DFT results

## Ti4Nb3Al9 (space group P4/mmm, #123)
r2SCAN results
electrons per atom (filled shells, Ti 3d): 3.0
band centre from the Fermi level (filled shells, Ti 3d): -1.63 eV
electrons per atom (filled shells, Nb 4d): 4.5
band centre from the Fermi level (filled shells, Nb 4d): -2.07 eV
electrons per atom (filled shells, Al 3p): 2.2
band centre from the Fermi level (filled shells, Al 3p): -3.41 eV

## Sn4SbP2 (space group R-3m)
r2SCAN+rVV10 results
electrons per atom (filled shells, Sn 5s): 1.6
band centre from the Fermi level (filled shells, Sn 5s): -6.67 eV
electrons per atom (filled shells, Sn 5p): 2.1
electrons per atom (filled shells, Sb 5s): 1.6
band centre from the Fermi level (filled shells, Sb 5s): -9.29 eV
electrons per atom (filled shells, Sb 5p): 3.5

## Y7Rh2Te2 (space group Imm2, #44)
r2SCAN results
electrons per atom (filled shells, Y 4d): 2.0
band centre from the Fermi level (filled shells, Y 4d): -1.81 eV
electrons per atom (filled shells, Rh 4d): 8.4
band centre from the Fermi level (filled shells, Rh 4d): -2.54 eV
electrons per atom (filled shells, Te 5s): 1.6
band centre from the Fermi level (filled shells, Te 5s): -12.30 eV

## La2AgAl7 (space group P4mm, #99)
r2SCAN results
electrons per atom (filled shells, La 5d): 2.3
band centre from the Fermi level (filled shells, La 5d): -2.43 eV
electrons per atom (filled shells, La 4f): 0.2
band centre from the Fermi level (filled shells, La 4f): -1.60 eV
electrons per atom (filled shells, Ag 4d): 9.7
band centre from the Fermi level (filled shells, Ag 4d): -6.05 eV

## HT-TiPtGe
r2SCAN results
electrons per atom (filled shells, Ti 3d): 2.9
band centre from the Fermi level (filled shells, Ti 3d): -1.95 eV
electrons per atom (filled shells, Pt 5d): 9.0
band centre from the Fermi level (filled shells, Pt 5d): -4.30 eV
electrons per atom (filled shells, Ge 4s): 1.4
band centre from the Fermi level (filled shells, Ge 4s): -9.91 eV

## Sr3Ru4Sn4 (space group I-43m, #217)
r2SCAN results
electrons per atom (filled shells, Ru 4d): 7.6
band centre from the Fermi level (filled shells, Ru 4d): -2.08 eV
electrons per atom (filled shells, Sn 5s): 1.5
band centre from the Fermi level (filled shells, Sn 5s): -7.70 eV
electrons per atom (filled shells, Sn 5p): 3.1
band centre from the Fermi level (filled shells, Sn 5p): -2.55 eV

## Pb2BiVO6 (space group P21/c)
r2SCAN+rVV10 results
electrons per atom (filled shells, Bi 6p): 1.3
band centre from the valence band top (filled shells, Bi 6p): -3.62 eV
electrons per atom (filled shells, V 3d): 3.0
band centre from the valence band top (filled shells, V 3d): -3.59 eV
electrons per atom (filled shells, O 2p): 4.9
band centre from the valence band top (filled shells, O 2p): -2.62 eV

## La5Rh2Sn (space group I4/mcm)
r2SCAN results
electrons per atom (filled shells, La 5d): 2.1
band centre from the Fermi level (filled shells, La 5d): -1.82 eV
electrons per atom (filled shells, La 4f): 0.2
band centre from the Fermi level (filled shells, La 4f): -1.59 eV
electrons per atom (filled shells, Rh 4d): 8.3
band centre from the Fermi level (filled shells, Rh 4d): -2.52 eV

## Hf4SnC3 (space group P63/mmc, #194)
r2SCAN results
electrons per atom (filled shells, Hf 5d): 2.9
electrons per atom (filled shells, Sn 5s): 1.4
band centre from the Fermi level (filled shells, Sn 5s): -7.91 eV
electrons per atom (filled shells, Sn 5p): 2.8
band centre from the Fermi level (filled shells, Sn 5p): -3.43 eV
electrons per atom (filled shells, C 2p): 3.3

## Ni5Rh5Ir2 (space group C2/m, #12)
r2SCAN results
electrons per atom (filled shells, Ni 3d): 8.7
band centre from the Fermi level (filled shells, Ni 3d): -2.11 eV
electrons per atom (filled shells, Rh 4d): 8.2
band centre from the Fermi level (filled shells, Rh 4d): -3.21 eV
electrons per atom (filled shells, Ir 5d): 7.9
band centre from the Fermi level (filled shells, Ir 5d): -3.60 eV

## C14H14O4 (space group P-1, #2)
r2SCAN+rVV10 results
electrons per atom (filled shells, C 2p): 2.7
band centre from the valence band top (filled shells, C 2p): -5.48 eV
electrons per atom (filled shells, H 1s): 0.6
band centre from the valence band top (filled shells, H 1s): -6.01 eV
electrons per atom (filled shells, O 2p): 4.5
band centre from the valence band top (filled shells, O 2p): -5.14 eV

## La3CoInS7 (space group P63, #173)
r2SCAN results
electrons per atom (filled shells, La 5d): 1.7
electrons per atom (filled shells, La 4f): 0.2
band centre from the valence band top (filled shells, La 4f): -1.62 eV
electrons per atom (filled shells, Co 3d): 7.4
band centre from the valence band top (filled shells, Co 3d): -2.44 eV
electrons per atom (filled shells, In 5s): 0.9

## AgCu2Se2 (space group P-3m1, #164)
r2SCAN+rVV10 results
electrons per atom (filled shells, Ag 4d): 9.9
band centre from the Fermi level (filled shells, Ag 4d): -4.02 eV
electrons per atom (filled shells, Cu 3d): 9.6
band centre from the Fermi level (filled shells, Cu 3d): -2.56 eV
electrons per atom (filled shells, Se 4p): 4.8
band centre from the Fermi level (filled shells, Se 4p): -3.07 eV

## C20H15AuN2Sn (space group C2/c, #15)
r2SCAN+rVV10 results
electrons per atom (filled shells, N 2p): 3.7
band centre from the valence band top (filled shells, N 2p): -3.48 eV
electrons per atom (filled shells, H 1s): 0.7
band centre from the valence band top (filled shells, H 1s): -5.13 eV
electrons per atom (filled shells, Au 5d): 9.5
band centre from the valence band top (filled shells, Au 5d): -2.21 eV

## NaIrAs (space group P4/nmm)
r2SCAN results
electrons per atom (filled shells, Ir 5d): 7.9
band centre from the Fermi level (filled shells, Ir 5d): -3.59 eV
electrons per atom (filled shells, As 4s): 1.7
band centre from the Fermi level (filled shells, As 4s): -12.35 eV
electrons per atom (filled shells, As 4p): 3.8
band centre from the Fermi level (filled shells, As 4p): -4.75 eV

## PdCrSe4 (space group C2/m)
r2SCAN+rVV10 results
electrons per atom (filled shells, Pd 4d): 8.7
band centre from the Fermi level (filled shells, Pd 4d): -3.79 eV
electrons per atom (filled shells, Cr 3d): 4.8
band centre from the Fermi level (filled shells, Cr 3d): -1.93 eV
electrons per atom (filled shells, Se 4p): 4.3
band centre from the Fermi level (filled shells, Se 4p): -2.88 eV

## HfTiCoNi (space group F-43m, #216)
r2SCAN results
electrons per atom (filled shells, Hf 5d): 3.3
band centre from the Fermi level (filled shells, Hf 5d): -2.64 eV
electrons per atom (filled shells, Ti 3d): 2.9
band centre from the Fermi level (filled shells, Ti 3d): -2.08 eV
electrons per atom (filled shells, Co 3d): 7.8
band centre from the Fermi level (filled shells, Co 3d): -2.52 eV

## C14H26MgO20S2 (space group P-1, #2)
r2SCAN+rVV10 results
electrons per atom (filled shells, H 1s): 0.4
band centre from the valence band top (filled shells, H 1s): -7.08 eV
electrons per atom (filled shells, C 2p): 2.7
band centre from the valence band top (filled shells, C 2p): -5.18 eV
electrons per atom (filled shells, O 2p): 4.9
band centre from the valence band top (filled shells, O 2p): -4.22 eV

## TiVW6 (space group P4/mmm, #123)
r2SCAN results
electrons per atom (filled shells, Ti 3d): 2.9
band centre from the Fermi level (filled shells, Ti 3d): -1.63 eV
electrons per atom (filled shells, V 3d): 3.9
band centre from the Fermi level (filled shells, V 3d): -1.59 eV
electrons per atom (filled shells, W 5d): 5.0
band centre from the Fermi level (filled shells, W 5d): -2.45 eV

## Cs2HgZn2Br6 (space group P-1, #2)
r2SCAN+rVV10 results
electrons per atom (filled shells, Br 4p): 5.7
band centre from the valence band top (filled shells, Br 4p): -1.68 eV

## MnVP2O7 (space group C2, #5)
r2SCAN+U results
electrons per atom (filled shells, O 2p): 4.9
band centre from the valence band top (filled shells, O 2p): -5.97 eV

## Ba2ThMg2Bi4 (space group C2/m, #12)
r2SCAN+rVV10 results
electrons per atom (filled shells, Ba 5p): 6.0
band centre from the valence band top (filled shells, Ba 5p): -14.21 eV
electrons per atom (filled shells, Th 6d): 2.6
electrons per atom (filled shells, Th 5f): 0.5
band centre from the valence band top (filled shells, Th 5f): -1.19 eV
electrons per atom (filled shells, Bi 6s): 1.8

## Cs5PtAs2 (space group P63/mmc, #194)
r2SCAN+rVV10 results
electrons per atom (filled shells, Cs 5p): 5.9
band centre from the Fermi level (filled shells, Cs 5p): -10.36 eV
electrons per atom (filled shells, Pt 5d): 9.2
band centre from the Fermi level (filled shells, Pt 5d): -2.42 eV
electrons per atom (filled shells, As 4s): 1.8
band centre from the Fermi level (filled shells, As 4s): -9.88 eV

## Cs3Ba4(CO3)3F5 (space group P63mc)
r2SCAN results
electrons per atom (filled shells, Cs 5p): 5.9
band centre from the valence band top (filled shells, Cs 5p): -6.57 eV
electrons per atom (filled shells, Ba 5p): 5.9
band centre from the valence band top (filled shells, Ba 5p): -10.31 eV
electrons per atom (filled shells, C 2p): 1.4
band centre from the valence band top (filled shells, C 2p): -5.51 eV